1. Ga2GeSe [I-42d]: r2SCAN+D3(BJ) formation energy -0.35 eV/atom
2. GeSiO4 [P-421m]: PBEsol formation energy -2.29 eV/atom